DFT results

When intermetallic V3W (Immm) is calculated with r2SCAN meta-GGA, the mean interband ε2 from 800 to 2500 nm is 28.
We ran r2SCAN meta-GGA on intermetallic W2Ga3Al4 (C2/m) and found that its mean interband ε2 from 800 to 2500 nm is 20.
We ran r2SCAN meta-GGA on intermetallic YIrAl5 (P4/mmm) and found that its mean interband ε2 from 800 to 2500 nm is 23.
We ran r2SCAN meta-GGA on intermetallic MgZrGa2 (P4/mmm) and found that its mean interband ε2 from 800 to 2500 nm is 17.
When ordered Ba0.5Sr0.5RuSi (P4mm) is calculated with r2SCAN+rVV10, the mean interband ε2 from 800 to 2500 nm is 21.
When Ba2AgAu4Ge3 (barium silver gold germanide) (P-4m2) is calculated with r2SCAN meta-GGA, the mean interband ε2 from 800 to 2500 nm is 28.
When La3Cu4Ge4 (lanthanum copper germanide) (Immm) is calculated with r2SCAN meta-GGA, the mean interband ε2 from 800 to 2500 nm is 16.
When HfTiBiP (hafnium titanium bismuth phosphide) (P-3m1) is calculated with r2SCAN meta-GGA, the mean interband ε2 from 800 to 2500 nm is 36.
When TbZrSb (I4/mmm) is calculated with r2SCAN+rVV10, the mean interband ε2 from 800 to 2500 nm is 24.
When Nb4CoGe (niobium cobalt germanide) (P4/mcc) is calculated with r2SCAN meta-GGA, the mean interband ε2 from 800 to 2500 nm is 47.
When intermetallic PrNi2Sn2 (I4/mmm) is calculated with r2SCAN meta-GGA, the mean interband ε2 from 800 to 2500 nm is 17.
We ran r2SCAN meta-GGA on NiAl2Si2 (nickel aluminum silicide) (Immm) and found that its mean interband ε2 from 800 to 2500 nm is 17.